Calculated properties

Hf3V2CN4 [R-3m] by PET-OMat-S (machine-learned potential) => bulk modulus B0 240 GPa